Calculated properties

Pt2SnBi2 [P21/m]; r2SCAN+rVV10; electronic density of states N(E_F) with SO coupling: 0.40 per eV per atom